{"formula": "W7Ru", "sg": "C2/m, monoclinic", "xc": "HSE", "volume per atom [A^3/atom]": 16}
{"formula": "Pb5Si2C", "sg": "Cmm2, orthorhombic", "xc": "MS-B86bl", "volume per atom [A^3/atom]": 27}
{"formula": "CaMgYWO6", "sg": "Cm, monoclinic", "xc": "HSE", "volume per atom [A^3/atom]": 12}
{"formula": "FrMgI3", "sg": "P63/mmc", "xc": "HSE", "volume per atom [A^3/atom]": 43}
{"formula": "MnCo4Ga3", "sg": "R-3m, rhombohedral", "xc": "HSE", "remark": "doubtful", "volume per atom [A^3/atom]": 13}
{"formula": "Sc2S", "sg": "P4/nmm", "case": "+0.75% biaxial strain in the (100) plane", "xc": "r2SCAN-L", "volume per atom [A^3/atom]": 21}
{"formula": "ScTiCu4SiAl", "sg": "P4/mmm, tetragonal", "xc": "PET-OMAD-S (machine-learned potential)", "volume per atom [A^3/atom]": 13}
{"formula": "Ni2InSb", "sg": "P-6m2, hexagonal", "xc": "PET-OMat-S (machine-learned potential)", "volume per atom [A^3/atom]": 17}